Simulation summary

Task: estimate the r²SCAN result for orthorhombic CaMg2Au(010) surface (Cmcm, No. 63) (Ca termination above 2 Mg).
Answer: isotropic surface stress f (tensile positive) 0.3 N/m

Task: estimate the r2SCAN with HSE06 band edges result for an aluminum substitutional on silicon (Al_{Si}) in beta-Si3N4.
Answer: acceptor ionization energy (0/-) 0.86 eV and E_c − ε(0/-) 4.90 eV

Task: estimate the HSE06 result for orthorhombic InAlS3 (Cmc2_1, No. 36).
Answer: calculated monolayer band gap 3.28 eV

Task: estimate the HSE06 result for Si on Hf's site next to interstitial H in HfSiO4 (I41/amd).
Answer: pair binding energy for Si_{Hf}⁺ + H_{i}⁺ -> (Si_{Hf}–H_{i})²⁺ (> 0 is attractive) 0.82 eV, pair binding energy for Si_{Hf}⁰ + H_{i}⁺ -> (Si_{Hf}–H_{i})⁺ (> 0 is attractive) 1.10 eV and pair binding energy for Si_{Hf}⁰ + H_{i}⁻ -> (Si_{Hf}–H_{i})⁻ (> 0 is attractive) 2.65 eV